DFT results

We ran GGA-PBEsol on Zr5N2 [P-1] and found that its N(E) within ~0.4 eV of E_F is 0.710 states/eV per atom.
When N substituting for O (next to 6 Ba) in Ba3NiO5 [I4/mcm] (1 in 20) is calculated with r²SCAN, the length of lattice vector a is 7.293 Å, the c-axis length is 11.58 Å, the average distance from the dopant site to its 6 nearest neighbors is 2.859 Å and the atomic volume change ΔΩ/Ω_0 is 0.568 %.
We ran vdW-DF-cx on a carbon-on-nitrogen substitution (C_N) (site 2 of 3) in ScIn5N6 [P31m] (substituted fraction x = 1/18) and found that its total spin moment m_s of the cell is 1 Bohr magnetons and its max. atomic spin moment m_s is 0.510 Bohr magnetons.
We ran r2SCAN+D3(BJ) on a bismuth-on-platinum substitution (Bi_Pt) in SnPtS3Se [Cm] (substituted fraction x = 1/6) and found that its length of lattice vector a is 13.23 Å, its lattice parameter b is 3.663 Å, its c-axis length is 6.332 Å, its average distance from the dopant site to its 6 nearest neighbors is 2.739 Å and its atomic volume change ΔΩ/Ω_0 is 2.118 %.